[optB86b-vdW] tetragonal CaCuRuGe2 (space group I-4m2, tetragonal): electronic density of states near the Fermi level (within about 0.2 eV) = 0.592 states/eV per atom
[AM05] tetragonal PdCuZn (space group I4mm, tetragonal), on the lattice of PdAuZn: electronic density of states near the Fermi level (within about 0.2 eV) = 0.292 states/eV per atom, average Fermi velocity = 8.552 10⁵ m/s